DFT results

PET-OMat-S (machine-learned potential) run on AlIn3Ga2Te6 (Cm) finished: E_form = -0.26 eV/atom